formula, symmetry, case, functional, remark, result
Ti₂CaO₄, Cmcm, "bismuth substitutional on calcium, 1 of 6 replaced", DFT-LDA, -, mean density of states in a window of roughly ±0.4 eV centred on EF 0.452 states/eV per atom
YBaBSe₄, P2₁/m, "iodine substitutional on selenium (site 1 of 3), 1 of 16 replaced", mBEEF, -, total spin moment ms of the cell 0.999 μB; maximum spin magnetic moment on a single atom 0.240 μB
Zn₃Au₄Sc, P4/mmm, -, r2SCAN+SOC, -, mean density of states in a window of roughly ±0.4 eV centred on EF 0.343 states/eV per atom
V₅Ti, C2/m, "(110) surface plane, 14.5 Å slab", r2SCAN meta-GGA, -, mean density of states in a window of roughly ±0.2 eV centred on EF 1.360 states/eV per atom
CuPt₂Y, P4/mmm, "neutral interstitial hydrogen atom, 32 atoms per supercell", r2SCAN+D3(BJ), -, mean density of states in a window of roughly ±0.4 eV centred on EF 0.188 states/eV per atom
V2W, I4/mmm, "Ti substituting for V, 1 in 18", GAM, doubtful: it includes the strain energy of another functional's geometry, ΔE_sub 0.39 eV
Sc₄SiGeO₁₀, I-4m2, -, DFT (PBEsol), -, E_f -3.11 eV per atom
Zn₂Cd₂Se₃Te, R3m, -, DFT (PBEsol), -, C13 35.94 GPa; C33 94.11 GPa; C44 16.77 GPa; Hill-averaged Poisson ratio 0.338; polycrystalline longitudinal elastic wave velocity vl 3.769 km s⁻¹; vt (polycrystal) 1.866 km s⁻¹
Sn₃InNi₂, Pn-3m, -, SevenNet-l3i5 (machine-learned potential), -, E_f -0.19 eV per atom
HfTiSnS6, R3, "sheet, 2 layers", r2SCAN+D3(BJ), -, directionally averaged hole effective mass (harmonic mean) 0.305 m0
GaIn₆As₂Sb₅, Cm, -, HSE06 hybrid DFT, -, calculated energy of the lowest unoccupied state relative to the highest occupied state 0.015 eV
RuSe2, C2/m, "sheet, 1 layer", HSE06+D3, -, cleavage energy Ecl 0.33 J/m²